amorphous indium gallium zinc oxide with an atomic ratio of In:Ga:Zn = 2:1:2, In atom (neighbours O at 2.07, 2.09, 2.14, 2.25 and 2.29 Å; nearest metal Ga at 3.02 Å; 5.42 Å from the defect) at an O vacancy (charge +1; the missing O was bonded to 2 In, 1 Ga and 1 Zn; nearest metals Ga at 1.8 Å, Zn at 1.9 Å, In at 2.7 Å, In at 2.7 Å and Zn at 3.3 Å) by LAK on r²SCAN geometries (remark: not checked against measurements; a learned potential made the glass; the isotropic part lacks core polarization; this form is never the stable one in HSE06) → A_iso(¹¹⁵In) 28.3 MHz, ¹¹⁵In hyperfine interaction along the principal axis of weakest coupling 27.7 MHz, intermediate-magnitude principal value of the ¹¹⁵In hyperfine tensor 28.2 MHz, principal ¹¹⁵In hyperfine coupling constant of greatest magnitude 29.1 MHz
amorphous indium gallium zinc oxide with an atomic ratio of In:Ga:Zn = 5:1:6, In atom (neighbours O at 2.05, 2.07, 2.14 and 2.53 Å; nearest metal Ga at 2.83 Å; 1.96 Å from the defect) with the most spin in its sphere at an O vacancy (charge +1; the missing O was bonded to 2 In and 1 Ga; nearest metals Ga at 1.6 Å, In at 2.0 Å, Zn at 3.2 Å, Zn at 3.3 Å and In at 3.3 Å) by LAK on r²SCAN geometries (remark: not checked against measurements; a learned potential made the glass; the isotropic part lacks core polarization; this form is never the stable one in HSE06) → A_iso(¹¹⁵In) 1428 MHz, ¹¹⁵In hyperfine interaction along the principal axis of weakest coupling 1332 MHz, intermediate-magnitude principal value of the ¹¹⁵In hyperfine tensor 1338 MHz, principal ¹¹⁵In hyperfine coupling constant of greatest magnitude 1614 MHz
amorphous indium gallium zinc oxide with an atomic ratio of In:Ga:Zn = 1:2:1, In atom (neighbours O at 2.06, 2.11, 2.21, 2.22, 2.26 and 2.42 Å; nearest metal Ga at 3.09 Å; 4.48 Å from the defect) at an O vacancy (charge +1; the missing O was bonded to 1 In and 2 Ga; nearest metals Ga at 1.7 Å, In at 1.8 Å, Ga at 2.8 Å, Zn at 3.3 Å and Ga at 3.4 Å) by LAK on r²SCAN geometries (remark: not checked against measurements; a learned potential made the glass; the isotropic part lacks core polarization; this form is never the stable one in HSE06) → A_iso(¹¹⁵In) 27.5 MHz, ¹¹⁵In hyperfine interaction along the principal axis of weakest coupling 26.7 MHz, intermediate-magnitude principal value of the ¹¹⁵In hyperfine tensor 27.1 MHz, principal ¹¹⁵In hyperfine coupling constant of greatest magnitude 28.5 MHz
amorphous form of InGaZnO₄, In atom (neighbours O at 2.13, 2.16, 2.17, 2.17, 2.18 and 2.20 Å; nearest metal In at 3.09 Å; 4.69 Å from the defect) at an O vacancy (charge +1; the missing O was bonded to 3 In and 1 Ga; nearest metals In at 2.0 Å, In at 2.1 Å, In at 2.4 Å, Ga at 2.4 Å and Ga at 2.9 Å) by HSE06 on r²SCAN geometries (remark: not checked against measurements; a learned potential made the glass; this method's Ga and In couplings were 30 to 70% too small in two measured radicals; the isotropic part lacks core polarization; this form is never the stable one in HSE06) → A_iso(¹¹⁵In) 93.0 MHz, ¹¹⁵In hyperfine interaction along the principal axis of weakest coupling 89.0 MHz, intermediate-magnitude principal value of the ¹¹⁵In hyperfine tensor 90.0 MHz, principal ¹¹⁵In hyperfine coupling constant of greatest magnitude 99.0 MHz
amorphous indium gallium oxide with an atomic In:Ga ratio of 2:1, In atom (neighbours O at 2.06, 2.12, 2.16, 2.19 and 2.20 Å; nearest metal Ga at 2.90 Å; 4.35 Å from the defect) at an O vacancy (charge +1; the missing O was bonded to 2 In and 1 Ga; nearest metals Ga at 1.8 Å, In at 2.2 Å, In at 2.6 Å, In at 3.2 Å and In at 3.4 Å) by HSE06 on r²SCAN geometries (remark: not checked against measurements; a learned potential made the glass; it may ionize in a larger cell; this method's Ga and In couplings were 30 to 70% too small in two measured radicals; the isotropic part lacks core polarization; this form is never the stable one in HSE06) → A_iso(¹¹⁵In) 128 MHz, ¹¹⁵In hyperfine interaction along the principal axis of weakest coupling 125 MHz, intermediate-magnitude principal value of the ¹¹⁵In hyperfine tensor 125 MHz, principal ¹¹⁵In hyperfine coupling constant of greatest magnitude 133 MHz
amorphous indium zinc oxide with an atomic In:Zn ratio of 1:5, In atom (neighbours O at 2.11, 2.12, 2.17, 2.20 and 2.26 Å; nearest metal In at 3.10 Å; 5.67 Å from the defect) at an O vacancy (charge +1; the missing O was bonded to 3 In; nearest metals In at 1.9 Å, In at 2.2 Å, In at 2.9 Å, Zn at 3.1 Å and Zn at 3.2 Å) by LAK on r²SCAN geometries (remark: not checked against measurements; a learned potential made the glass; it may ionize in a larger cell; the isotropic part lacks core polarization; this form is never the stable one in HSE06) → A_iso(¹¹⁵In) 23.6 MHz, ¹¹⁵In hyperfine interaction along the principal axis of weakest coupling 23.5 MHz, intermediate-magnitude principal value of the ¹¹⁵In hyperfine tensor 23.5 MHz, principal ¹¹⁵In hyperfine coupling constant of greatest magnitude 23.8 MHz
amorphous indium gallium zinc oxide with an atomic ratio of In:Ga:Zn = 1:1:4, In atom (neighbours O at 2.10, 2.12, 2.14, 2.24, 2.46 and 2.50 Å; nearest metal Zn at 3.05 Å; 4.4 Å from the defect) at an O vacancy (charge +1; the missing O was bonded to 1 In and 2 Zn; nearest metals Zn at 1.6 Å, Zn at 1.7 Å, Zn at 2.7 Å, In at 3.0 Å and In at 3.1 Å) by r2SCAN (remark: not checked against measurements; a learned potential made the glass; it may ionize in a larger cell; this method's Ga and In couplings were 30 to 70% too small in two measured radicals; the isotropic part lacks core polarization; this form is never the stable one in HSE06) → A_iso(¹¹⁵In) 44.1 MHz, ¹¹⁵In hyperfine interaction along the principal axis of weakest coupling 43.3 MHz, intermediate-magnitude principal value of the ¹¹⁵In hyperfine tensor 43.7 MHz, principal ¹¹⁵In hyperfine coupling constant of greatest magnitude 45.4 MHz
amorphous In-Ga-Zn oxide (In:Ga:Zn = 2:3:1), In atom (neighbours O at 2.10, 2.12, 2.19, 2.23, 2.26 and 2.38 Å; nearest metal Ga at 2.98 Å; 4.91 Å from the defect) at an O vacancy (charge +1; the missing O was bonded to 2 Ga and 1 Zn; nearest metals Ga at 1.8 Å, Zn at 2.0 Å, In at 2.5 Å, Ga at 3.0 Å and Zn at 3.2 Å) by r2SCAN (remark: not checked against measurements; a learned potential made the glass; it may ionize in a larger cell; this method's Ga and In couplings were 30 to 70% too small in two measured radicals; the isotropic part lacks core polarization; this form is never the stable one in HSE06) → A_iso(¹¹⁵In) 217 MHz, ¹¹⁵In hyperfine interaction along the principal axis of weakest coupling 214 MHz, intermediate-magnitude principal value of the ¹¹⁵In hyperfine tensor 215 MHz, principal ¹¹⁵In hyperfine coupling constant of greatest magnitude 222 MHz
amorphous In-Zn oxide (In:Zn = 1:1), In atom (neighbours O at 2.11, 2.13, 2.18, 2.22, 2.25 and 2.33 Å; nearest metal Zn at 2.98 Å; 5.38 Å from the defect) at an O vacancy (charge +1; the missing O was bonded to 1 In and 2 Zn; nearest metals Zn at 1.7 Å, Zn at 1.9 Å, In at 2.4 Å, In at 3.4 Å and Zn at 3.6 Å) by HSE06 on r²SCAN geometries (remark: not checked against measurements; a learned potential made the glass; it may ionize in a larger cell; this method's Ga and In couplings were 30 to 70% too small in two measured radicals; the isotropic part lacks core polarization; this form is never the stable one in HSE06) → A_iso(¹¹⁵In) 76.8 MHz, ¹¹⁵In hyperfine interaction along the principal axis of weakest coupling 74.5 MHz, intermediate-magnitude principal value of the ¹¹⁵In hyperfine tensor 74.8 MHz, principal ¹¹⁵In hyperfine coupling constant of greatest magnitude 81.2 MHz
amorphous indium zinc oxide with an atomic In:Zn ratio of 2:1, In atom (neighbours O at 2.10, 2.11, 2.14, 2.17, 2.21 and 2.34 Å; nearest metal Zn at 3.12 Å; 2.91 Å from the defect) at interstitial H (charge 0; as H on metal; nearest metals Zn at 1.8 Å, Zn at 1.9 Å, Zn at 2.4 Å, In at 2.6 Å and In at 2.9 Å) by r2SCAN (remark: a learned potential made the glass; the structure isn't a minimum in HSE06; this method's Ga and In couplings were 30 to 70% too small in two measured radicals; the isotropic part lacks core polarization; this form is never the stable one in HSE06) → A_iso(¹¹⁵In) -39.5 MHz, ¹¹⁵In hyperfine interaction along the principal axis of weakest coupling -38.4 MHz, intermediate-magnitude principal value of the ¹¹⁵In hyperfine tensor -39.0 MHz, principal ¹¹⁵In hyperfine coupling constant of greatest magnitude -41.0 MHz
amorphous indium gallium oxide with an atomic In:Ga ratio of 1:1, In atom (neighbours O at 2.04, 2.07, 2.11, 2.15 and 2.31 Å; nearest metal Ga at 3.03 Å; 5.08 Å from the defect) at an O vacancy (charge +1; the missing O was bonded to 2 In and 1 Ga; nearest metals In at 2.0 Å, In at 3.0 Å, Ga at 3.1 Å, Ga at 3.2 Å and Ga at 3.3 Å) by LAK on r²SCAN geometries (remark: not checked against measurements; a learned potential made the glass; the isotropic part lacks core polarization; this form is never the stable one in HSE06) → A_iso(¹¹⁵In) 110 MHz, ¹¹⁵In hyperfine interaction along the principal axis of weakest coupling 107 MHz, intermediate-magnitude principal value of the ¹¹⁵In hyperfine tensor 108 MHz, principal ¹¹⁵In hyperfine coupling constant of greatest magnitude 117 MHz
amorphous indium gallium oxide with an atomic In:Ga ratio of 1:2, In atom (neighbours O at 2.08, 2.09, 2.23, 2.28, 2.30 and 2.38 Å; nearest metal In at 3.03 Å; 4.56 Å from the defect) at an O vacancy (charge +1; the missing O was bonded to 2 In and 1 Ga; nearest metals Ga at 1.9 Å, In at 2.7 Å, Ga at 3.0 Å, Ga at 3.2 Å and In at 3.2 Å) by r2SCAN (remark: not checked against measurements; a learned potential made the glass; it may ionize in a larger cell; this method's Ga and In couplings were 30 to 70% too small in two measured radicals; the isotropic part lacks core polarization; this form is never the stable one in HSE06) → A_iso(¹¹⁵In) 91.6 MHz, ¹¹⁵In hyperfine interaction along the principal axis of weakest coupling 90.8 MHz, intermediate-magnitude principal value of the ¹¹⁵In hyperfine tensor 91.2 MHz, principal ¹¹⁵In hyperfine coupling constant of greatest magnitude 92.8 MHz
amorphous indium gallium zinc oxide with an atomic ratio of In:Ga:Zn = 2:1:3, In atom (neighbours O at 2.03, 2.17, 2.20 and 2.27 Å; nearest metal Zn at 2.78 Å; 1.98 Å from the defect) with the most spin in its sphere at an O vacancy (charge +1; the missing O was bonded to 1 In and 2 Zn; nearest metals Zn at 1.6 Å, In at 2.0 Å, Zn at 2.5 Å, Zn at 3.3 Å and Zn at 3.4 Å) by LAK on r²SCAN geometries (remark: not checked against measurements; a learned potential made the glass; the structure isn't a minimum in HSE06; it may ionize in a larger cell; the isotropic part lacks core polarization; this form is never the stable one in HSE06) → A_iso(¹¹⁵In) 2257 MHz, ¹¹⁵In hyperfine interaction along the principal axis of weakest coupling 2188 MHz, intermediate-magnitude principal value of the ¹¹⁵In hyperfine tensor 2194 MHz, principal ¹¹⁵In hyperfine coupling constant of greatest magnitude 2388 MHz
amorphous indium gallium oxide with an atomic In:Ga ratio of 1:5, In atom (neighbours O at 2.13, 2.14, 2.16, 2.17, 2.22 and 2.43 Å; nearest metal Ga at 3.06 Å; 3.64 Å from the defect) at an O vacancy (charge +1; the missing O was bonded to 3 Ga; nearest metals Ga at 1.5 Å, Ga at 2.4 Å, Ga at 2.7 Å, Ga at 2.8 Å and Ga at 3.1 Å) by HSE06 on r²SCAN geometries (remark: not checked against measurements; a learned potential made the glass; it may ionize in a larger cell; this method's Ga and In couplings were 30 to 70% too small in two measured radicals; the isotropic part lacks core polarization; this form is never the stable one in HSE06) → A_iso(¹¹⁵In) 126 MHz, ¹¹⁵In hyperfine interaction along the principal axis of weakest coupling 123 MHz, intermediate-magnitude principal value of the ¹¹⁵In hyperfine tensor 124 MHz, principal ¹¹⁵In hyperfine coupling constant of greatest magnitude 130 MHz
amorphous indium gallium zinc oxide with an atomic ratio of In:Ga:Zn = 1:4:1, In atom (neighbours O at 2.01, 2.08, 2.10, 2.10 and 2.24 Å; nearest metal Ga at 3.00 Å; 3.69 Å from the defect) at an O vacancy (charge +1; the missing O was bonded to 2 Ga; nearest metals Ga at 1.9 Å, Ga at 2.4 Å, Zn at 2.7 Å, Ga at 2.9 Å and Zn at 3.0 Å) by LAK on r²SCAN geometries (remark: not checked against measurements; a learned potential made the glass; the isotropic part lacks core polarization; this form is never the stable one in HSE06) → A_iso(¹¹⁵In) 49.3 MHz, ¹¹⁵In hyperfine interaction along the principal axis of weakest coupling 48.2 MHz, intermediate-magnitude principal value of the ¹¹⁵In hyperfine tensor 49.1 MHz, principal ¹¹⁵In hyperfine coupling constant of greatest magnitude 50.5 MHz
amorphous form of In₂O₃, In atom (neighbours O at 2.12, 2.14, 2.18, 2.21, 2.22 and 2.29 Å; nearest metal In at 3.00 Å; 4.63 Å from the defect) at an O vacancy holding one H (charge 0; as H on metal; the missing O was bonded to 3 In; nearest metals In at 1.6 Å, In at 2.1 Å, In at 2.4 Å, In at 3.1 Å and In at 3.8 Å) by HSE06 on r²SCAN geometries (remark: not checked against measurements; a learned potential made the glass; this method's Ga and In couplings were 30 to 70% too small in two measured radicals; the isotropic part lacks core polarization; this form is never the stable one in HSE06) → A_iso(¹¹⁵In) 85.0 MHz, ¹¹⁵In hyperfine interaction along the principal axis of weakest coupling 80.0 MHz, intermediate-magnitude principal value of the ¹¹⁵In hyperfine tensor 81.0 MHz, principal ¹¹⁵In hyperfine coupling constant of greatest magnitude 95.0 MHz